Calculated properties

## HfPdAgCd (F-43m)
MS-PBEl results
electronic DOS in a window of about ±0.2 eV centered on the Fermi energy: 0.592 states/eV per atom
mean Fermi velocity ⟨v_F⟩: 4.955 10⁵ m/s

## Nb2Pt3 (I4/mmm)
DFT-r2SCAN results
electronic DOS in a window of about ±0.2 eV centered on the Fermi energy: 0.528 states/eV per atom
shear modulus (VRH average): 107.4 GPa
Young's modulus (Voigt–Reuss–Hill average): 280.9 GPa
C11: 435.8 GPa
C12: 100.7 GPa
C13: 182.3 GPa

## ordered Sr0.5Ca0.5HgSn (P3m1, #156)
DFT (LDA) results
electronic DOS in a window of about ±0.2 eV centered on the Fermi energy: 0.152 states/eV per atom

## VFePtPd (I-4m2, #119)
DFT-PBEsol results
remark: doubtful
electronic DOS in a window of about ±0.2 eV centered on the Fermi energy: 0.911 states/eV per atom
mean Fermi velocity ⟨v_F⟩: 2.732 10⁵ m/s
near-E_F spin polarization: -60.38 %
shear modulus (VRH average): 95.62 GPa
Young's modulus (Voigt–Reuss–Hill average): 250.1 GPa
C11: 283.4 GPa

## IrCo7 (Fm-3m, #225)
HISS results
electronic DOS in a window of about ±0.2 eV centered on the Fermi energy: 0.245 states/eV per atom
near-E_F spin polarization: -33.26 %
highest spin moment of any atom: 2.196 μ_B

## TiTaCo2Si2 (Amm2, #38), -1.2% equibiaxial strain in (010)
MS1 results
electronic DOS in a window of about ±0.2 eV centered on the Fermi energy: 0.667 states/eV per atom
strain-induced change in total energy: 2.059 meV/atom
mean in-plane stress σ_∥ (positive = tensile): -1.669 GPa

## rock-salt VC (Fm-3m, #225), +3.38% shear, axes [110] and [001]
DFT-PBEsol results
electronic DOS in a window of about ±0.2 eV centered on the Fermi energy: 0.544 states/eV per atom
mean Fermi velocity ⟨v_F⟩: 4.789 10⁵ m/s
strain-induced change in total energy: 6.024 meV/atom
τ: 6.632 GPa

## YTiPdCu (F-43m, #216)
MS1 results
electronic DOS in a window of about ±0.2 eV centered on the Fermi energy: 0.883 states/eV per atom
mean Fermi velocity ⟨v_F⟩: 3.395 10⁵ m/s
near-E_F spin polarization: 15.17 %
highest spin moment of any atom: 0.616 μ_B

## ordered Mo0.25W0.75 (Immm, #71), -1% equibiaxial strain in (010)
HSEsol results
electronic DOS in a window of about ±0.2 eV centered on the Fermi energy: 0.347 states/eV per atom
mean Fermi velocity ⟨v_F⟩: 8.876 10⁵ m/s
strain-induced change in total energy: 5.812 meV/atom
mean in-plane stress σ_∥ (positive = tensile): -6.197 GPa

## B19 TiPt, -2% equibiaxial strain in (001)
SCAN+rVV10 results
electronic DOS in a window of about ±0.2 eV centered on the Fermi energy: 0.756 states/eV per atom
mean Fermi velocity ⟨v_F⟩: 4.052 10⁵ m/s
strain-induced change in total energy: 17.58 meV/atom
mean in-plane stress σ_∥ (positive = tensile): -10.15 GPa

## Ti2PtAl3 (R-3m, #166)
TPSS results
electronic DOS in a window of about ±0.2 eV centered on the Fermi energy: 0.947 states/eV per atom

## Mn2As (P4/nmm)
PBEsol+SOC results
electronic DOS in a window of about ±0.2 eV centered on the Fermi energy: 1.009 states/eV per atom
highest spin moment of any atom: 3.463 μ_B
largest single-atom μ_orb (magnitude): 0.019 μ_B
expt.: ordered moment = 3.5 μB (tetragonal, for Mn, 290 K, Mn II site)

## Ge2Sn4SiC (Amm2, #38), uniaxially strained by +1.6% along [100]
DFT (LDA) results
electronic DOS in a window of about ±0.2 eV centered on the Fermi energy: 0.164 states/eV per atom
strain-induced change in total energy: 1.753 meV/atom
applied uniaxial stress (σ > 0 for tension): 1.439 GPa

## Ti2Rh (I4/mmm, #139), -1% equibiaxial strain in (100)
DFT-PBEsol results
electronic DOS in a window of about ±0.2 eV centered on the Fermi energy: 0.482 states/eV per atom
mean Fermi velocity ⟨v_F⟩: 4.070 10⁵ m/s
strain-induced change in total energy: 2.798 meV/atom
mean in-plane stress σ_∥ (positive = tensile): -2.985 GPa

## LaHgSbO (P4/nmm, #129)
DFT-PBEsol results
electronic DOS in a window of about ±0.2 eV centered on the Fermi energy: 0.066 states/eV per atom
C11: 118.3 GPa
C12: 52.91 GPa
C13: 43.02 GPa
C33: 65.84 GPa
C44: -4.25 GPa

## Ti3Mo2Ni (P4/mmm, #123), lattice fixed to that of Ti3Mo2Al
DFT-PBEsol results
electronic DOS in a window of about ±0.2 eV centered on the Fermi energy: 1.101 states/eV per atom
direction-averaged Drude plasma frequency: 4.862 eV
ħω_p,ab: 5.214 eV
c-axis Drude plasma frequency: 4.068 eV
⟨ρλ⟩ (orientational average): 7.893 10⁻¹⁶ Ω m²
basal-plane ρλ: 6.677 10⁻¹⁶ Ω m²

## TiHfNiAu (P4mm)
DFT (LDA) results
electronic DOS in a window of about ±0.2 eV centered on the Fermi energy: 0.689 states/eV per atom
mean Fermi velocity ⟨v_F⟩: 3.219 10⁵ m/s

## Ti6PtIn (Pm-3, #200)
rSCAN results
electronic DOS in a window of about ±0.2 eV centered on the Fermi energy: 1.064 states/eV per atom

## Cu3PSe4 (P-43m)
DFT (LDA) results
electronic DOS in a window of about ±0.2 eV centered on the Fermi energy: 0.341 states/eV per atom

## ordered HgGe0.5Si0.5As2 (I-42m, #121)
BEEF-vdW results
electronic DOS in a window of about ±0.2 eV centered on the Fermi energy: 0.299 states/eV per atom

## Ru7Rh2 (P-31m, #162)
DFT-r2SCAN results
electronic DOS in a window of about ±0.2 eV centered on the Fermi energy: 0.978 states/eV per atom

## V5Mo (P-3m1, #164), +1.2% equibiaxial strain in (0001)
r²SCAN+D3(BJ)-ATM results
electronic DOS in a window of about ±0.2 eV centered on the Fermi energy: 1.333 states/eV per atom
mean in-plane stress σ_∥ (positive = tensile): 1.139 GPa

## ZrV3C4 (Pmm2)
optB86b-vdW results
electronic DOS in a window of about ±0.2 eV centered on the Fermi energy: 0.569 states/eV per atom

## NbW3Ru2C3 (P3m1, #156)
DFT-PBEsol results
electronic DOS in a window of about ±0.2 eV centered on the Fermi energy: 0.632 states/eV per atom
shear modulus (VRH average): 77.77 GPa
Young's modulus (Voigt–Reuss–Hill average): 214.1 GPa
C11: 392.0 GPa
C12: 226.6 GPa
C13: 227.0 GPa